Calculations on an N vacancy near the interface of amorphous Al2O3 on amorphous Si3N4 (1.8 Å into the amorphous Si3N4 from interface 2, at a site bonded to 3 Si) with DFT (r2SCAN) (remark: one site in one model; the glass itself may hold the carrier; the same calculation in HSE06 missed its lab check) yield an ε(+3/+1) − E$_{VBM}$, a-Si$_{3}$N$_{4}$ of 0.29 eV.